DFT results

1. SrTl (space group Pm-3m): r²SCAN + Boltzmann transport with electron-phonon scattering (remark: this method missed its lab check; the phonons aren't converged) phonon-limited electrical resistivity at 295 K 33.6 μΩ·cm, electron mean free path λ at 295 K, from the ρλ product and the phonon-limited resistivity 4.08 nm
2. B2 LuZn (space group Pm3̄m): PBEsol + Boltzmann transport with electron-phonon scattering (remark: the same calculation in r2SCAN missed its lab check) phonon-limited electrical resistivity at 295 K 27.3 μΩ·cm, electron mean free path λ at 295 K, from the ρλ product and the phonon-limited resistivity 3.80 nm
3. Ti3AlC2 (space group P63/mmc): RPBE + Boltzmann transport (remark: the same calculation in r2SCAN missed its lab check) phonon-limited electrical resistivity along a at 295 K 13.1 μΩ·cm, ρph along the c axis at 295 K 70.0 μΩ·cm, phonon-limited electrical resistivity at 295 K, averaged over directions 18.0 μΩ·cm
4. orthorhombic lutetium monosilicide (space group Cmcm): r²SCAN with spin–orbit coupling + Boltzmann transport (remark: the same calculation in r2SCAN missed its lab check) phonon-limited electrical resistivity along a at 295 K 51.4 μΩ·cm, b-axis phonon-limited resistivity at 295 K 31.1 μΩ·cm, ρph along the c axis at 295 K 9.42 μΩ·cm, phonon-limited electrical resistivity at 295 K, averaged over directions 19.0 μΩ·cm